Calculated properties

Task: estimate the HSE result for the In self-interstitial in zinc-blende InP (F-43m) (total spin moment of 0 μB in the +3 charge state and 1 μB in the +2 charge state).
Answer: mass-weighted displacement ΔQ between the charge states (+3/+2) 1.41 amu^½ Å and largest displacement of an atom between the charge states (+3/+2) 0.06 Å

Q: What does HSE give for a silicon vacancy near the interface of SiO2 with the two polar faces of 4H-SiC in model 4 (SiO2 on carbon-face (000-1) 4H-SiC, site in the SiC 1.3 Å away from interface 2, with 4 nearest-neighbour C) (remark: one site in one model; the defect moves or rebonds away from this site; includes a wider rearrangement of the stack; not converged with the cell's size; this method missed its lab check; includes rebonding)?
A: The mass-weighted displacement ΔQ between the charge states (+1/-1) is 9.5 amu^½ Å.

Q: What does HISS give for a Tc substitutional on Ga in zinc-blende AsGa (F-43m) (total spin moment of 1 μB in the +1 charge state and 0 μB in the 0 charge state)?
A: The mass-weighted displacement ΔQ between the charge states (+1/0) is 1.09 amu^½ Å and the largest displacement of an atom between the charge states (+1/0) is 0.04 Å.

Task: estimate the DD-r2SCAN result for Mn on Si's site in 3C-SiC (F-43m) (net spin 3 μB at charge 0 and 4 μB at charge -1).
Answer: mass-weighted displacement ΔQ between the charge states (0/-1) 0.72 amu^½ Å and largest displacement of an atom between the charge states (0/-1) 0.08 Å

Q: What does DD-r2SCAN give for a Mg substitutional on B in hexagonal BN (total spin moment of 1 μB in the 0 charge state and 0 μB in the -1 charge state) (remark: it has rearranged away from the named sites)?
A: The mass-weighted displacement ΔQ between the charge states (0/-1) is 1.68 amu^½ Å and the largest displacement of an atom between the charge states (0/-1) is 0.20 Å.

Task: estimate the HSE result for H interstitial adjacent to the Ga-terminated GaAs(001)/HfO2 interface (0.1 Å into the GaAs from interface 2, the lower cation-terminated (001) face of GaAs against HfO2, bonded to 1 O at charge +1, bonded to 1 Ga + 1 Hf at charge -1) (remark: one site in one model; this method missed its lab check; includes rebonding).
Answer: mass-weighted displacement ΔQ between the charge states (+1/-1) 13.9 amu^½ Å

Q: What does HSE give for near-interfacial O_i defect in an a-Al2O3/a-In3GaZn2O8 stack (distance 2.3 Å into a-Al2O3 from interface 1, bonding: 2 O (q = +2), 1 Al + 1 In + 1 Zn (q = -2)) (remark: one site in one model; the glass itself may hold the carrier; not converged with the cell's size; its depth differs with its charge; this method missed its lab check; includes rebonding)?
A: The mass-weighted displacement ΔQ between the charge states (+2/+1) is 18.4 amu^½ Å.

Task: estimate the DD-r2SCAN result for a substitutional N impurity in diamond (C) (total spin moment of 1 μB in the 0 charge state and 0 μB in the -1 charge state).
Answer: mass-weighted displacement ΔQ between the charge states (0/-1) 0.58 amu^½ Å and largest displacement of an atom between the charge states (0/-1) 0.13 Å

Task: estimate the r²SCAN result for a complex of a Mg substitutional on Al and a H interstitial defect in alpha-Al2O3 (R-3c) (total spin moment of 2 μB in the +2 charge state and 1 μB in the +1 charge state) (remark: it has rearranged away from the named sites; one charge is never the lowest (negative U); one charge would lose its carrier to a band).
Answer: mass-weighted displacement ΔQ between the charge states (+2/+1) 1.13 amu^½ Å and largest displacement of an atom between the charge states (+2/+1) 0.10 Å

Task: estimate the HSE result for near-interface H interstitial in Al2O3/Si(001) (0.8 Å into the Si from interface 1, the upper (001) face of Si against Al2O3, bonded to 1 O at charge +1, bonded to 1 Si at charge -1) (remark: one site in one model; one charge is only metastable; its rebonding leaves an atom further out short of a bond; its depth differs with its charge; this method missed its lab check; includes rebonding).
Answer: mass-weighted displacement ΔQ between the charge states (+1/-1) 10.0 amu^½ Å

Task: estimate the HISS result for a Pd substitutional on Ti in antiferrodistortive O3SrTi (total spin moment of 0 μB in the 0 charge state and 1 μB in the -1 charge state) (remark: depends on the cell's size; may include a distortion of the host itself).
Answer: mass-weighted displacement ΔQ between the charge states (0/-1) 3.31 amu^½ Å and largest displacement of an atom between the charge states (0/-1) 0.22 Å

Task: estimate the DD-r2SCAN result for an Y substitutional on Zr in zircon-type O4SiZr (total spin moment of 2 μB in the +1 charge state and 1 μB in the 0 charge state).
Answer: mass-weighted displacement ΔQ between the charge states (+1/0) 2.41 amu^½ Å and largest displacement of an atom between the charge states (+1/0) 0.17 Å

Q: What does HSE give for a complex of an Al substitutional on Ga and the O self-interstitial in GaInO4Zn (P2/m) (ordered cations, spin moment of 0 μB in the +2 charge state and 1 μB in the +1 charge state)?
A: The mass-weighted displacement ΔQ between the charge states (+2/+1) is 9.08 amu^½ Å and the largest displacement of an atom between the charge states (+2/+1) is 0.90 Å.

Task: estimate the r²SCAN result for a complex of Si on the N site and a H interstitial defect in β-N4Si3 (3-fold Si-coordinated N site, mean distance 1.73 Å, total magnetic moment 0 μB for q = +2 and 1 μB for q = +1, metastable configuration for q = +1) (remark: one charge is never the lowest (negative U); the pair isn't bound at some charges).
Answer: mass-weighted displacement ΔQ between the charge states (+2/+1) 2.17 amu^½ Å and largest displacement of an atom between the charge states (+2/+1) 0.32 Å

Task: estimate the HSE result for Ge on Si's site next to S on Si's site in diamond cubic Si (Fd-3m) (net spin 1 μB at charge +1 and 0 μB at charge 0).
Answer: mass-weighted displacement ΔQ between the charge states (+1/0) 0.92 amu^½ Å and largest displacement of an atom between the charge states (+1/0) 0.10 Å

Q: What does HISS give for a complex of a F substitutional on O and a Hf substitutional on Si in low quartz (O2Si) (μ_tot(q = +1) = 0 μB, μ_tot(q = 0) = 1 μB, q = 0 in a metastable atomic configuration) (remark: it has rearranged away from the named sites; one charge is never the lowest (negative U))?
A: The mass-weighted displacement ΔQ between the charge states (+1/0) is 11.47 amu^½ Å and the largest displacement of an atom between the charge states (+1/0) is 0.75 Å.

Q: What does r²SCAN give for a complex of a Ca substitutional on Ga and an O vacancy in monoclinic Ga2O3 (CN(O site) = 3 Ga at 1.91 Å on average, CN(Ga site) = 6 O at 2.00 Å on average, total moment 1 μ_B in the 0 charge state and 0 μ_B in the -1 charge state, using the metastable structure of the -1 charge state) (remark: one charge is never the lowest (negative U))?
A: The mass-weighted displacement ΔQ between the charge states (0/-1) is 4.29 amu^½ Å and the largest displacement of an atom between the charge states (0/-1) is 0.33 Å.

Task: estimate the DD-r2SCAN result for Ti on Zr's site in monoclinic ZrO2 (P21/c) (net spin 1 μB at charge +1 and 0 μB at charge 0) (remark: the same atoms are lower as another defect).
Answer: mass-weighted displacement ΔQ between the charge states (+1/0) 2.68 amu^½ Å and largest displacement of an atom between the charge states (+1/0) 0.25 Å

Task: estimate the r²SCAN result for a N substitutional on S in cubic SZn (total spin moment of 1 μB in the +2 charge state and 0 μB in the +1 charge state) (remark: it has rearranged away from the named sites; one charge would lose its carrier to a band).
Answer: mass-weighted displacement ΔQ between the charge states (+2/+1) 6.34 amu^½ Å and largest displacement of an atom between the charge states (+2/+1) 0.59 Å

Task: estimate the HSE result for Ge on Si's site near the interface of HfO2/SiO2 on Si(001) (0.7 Å into the amorphous SiO2 from interface 2, the first interface of SiO2 with HfO2, at a site bonded to 4 O) (remark: one site in one model; one charge is only metastable; includes a wider rearrangement of the stack; not converged with the cell's size; this method missed its lab check; includes rebonding).
Answer: mass-weighted displacement ΔQ between the charge states (-1/-2) 14.9 amu^½ Å

Task: estimate the HSE result for C on O's site next to interstitial H in HfZrO4 (Pc) (on the O site with 2 Hf + 2 Zr neighbours at a mean 2.19 Å, net spin 1 μB at charge -2 and 0 μB at charge -3, in a metastable form at charge -2) (remark: one charge is never the lowest (negative U)).
Answer: mass-weighted displacement ΔQ between the charge states (-2/-3) 2.35 amu^½ Å and largest displacement of an atom between the charge states (-2/-3) 0.11 Å

Q: What does HSE give for a complex of a Mg substitutional on Ga and a Zn substitutional on Ga in wurtzite GaN (P6_3mc) (total spin moment of 2 μB in the 0 charge state and 1 μB in the -1 charge state) (remark: depends on the cell's size)?
A: The mass-weighted displacement ΔQ between the charge states (0/-1) is 0.52 amu^½ Å and the largest displacement of an atom between the charge states (0/-1) is 0.03 Å.

Task: estimate the HSE result for a Ni substitutional on Mg in periclase (MgO) (total spin moment of 0 μB in the +2 charge state and 1 μB in the +1 charge state).
Answer: mass-weighted displacement ΔQ between the charge states (+2/+1) 1.53 amu^½ Å and largest displacement of an atom between the charge states (+2/+1) 0.22 Å

Task: estimate the HSE result for zinc on the aluminum site near the interface of a-Al2O3 on a-InGaZn4O7 (at a depth of 1.9 Å in amorphous Al2O3 from interface 2, 5-fold coordinated by O) (remark: one site in one model; a metastable level; involves a charge at which the stack's own anions bond to each other; not converged with the cell's size; this method missed its lab check; includes rebonding).
Answer: mass-weighted displacement ΔQ between the charge states (+1/0) 19.9 amu^½ Å